According to HSE06, Li4RhF7 (F-43m) has a computed band gap of 4.30 eV.